Calculated properties

DFT-r2SCAN run on walstromite (BaCa2Si3O9), (010) surface, outermost layer O (out of SiO), subsurface BaO, Si (out of SiO) and O, from the bulk band edges finished: IP = 6.70 eV
r²SCAN+rVV10 with HSE06 band edges run on layered monoclinic GeSe2, substitutional oxygen impurity at the selenium site (O_{Se}), Wyck. 4e, frac. coords 0.43 0.17 0.4, defect's lowest-energy growth limit finished: defect formation energy E^f for a mid-gap Fermi level = 0.49 eV